r2SCAN+SOC gives the point defect Cu(Ge)^× in Au8CuGe2 (C2/m, No. 12) (33-atom host supercell, chemical potentials taken from the elemental phases) (remark: doubtful: it includes the strain energy of another functional's geometry) a ΔE_f of -0.5 eV.
r2SCAN meta-GGA gives a neutral Cr vacancy (site 1 of 4) in HfTa2Cr8Al (P3m1) (36-atom cell, from the pure elements) a ΔE_f of 3.1 eV.
r2SCAN meta-GGA predicts that the point defect V(Li)^× in Li4Ca3Si2N6 (C2/m, No. 12) (30-atom host supercell, chemical potentials taken from the elemental phases) has a ΔE_f of 2.6 eV.
DFT-LDA predicts that the point defect V(Bi)^× (next to 6 Te) in Bi2Sb4S2Te7 (P3m1, No. 156) (45-atom host supercell, chemical potentials taken from the elemental phases) (remark: doubtful: it includes the strain energy of another functional's geometry) has a ΔE_f of 2.8 eV.
MS1 gives a neutral Ta-on-Fe antisite in Ta6VFe (I4/mmm) (32-atom cell, from the pure elements) (remark: doubtful: it includes the strain energy of another functional's geometry) a ΔE_f of 0.5 eV.
HSE06 hybrid DFT predicts that the point defect V(Te)^× in PbTe2 (Pa-3, No. 205) (supercell size: 24 atoms, chemical potential limit: Pb-rich) (remark: doubtful: it includes the strain energy of another functional's geometry) has a ΔE_f of 0.5 eV.
DFT (PBEsol) gives the point defect Cu(i)^× in La3CoGaS7 (P63, No. 173) (24-atom host supercell, chemical potentials taken from the elemental phases) a ΔE_f of 0.5 eV.
MACE-MPA-0 (machine-learned potential) predicts that a neutral Hf vacancy in HfTiMnRh (P4mm) (32-atom cell, from the pure elements) has a ΔE_f of 3.1 eV.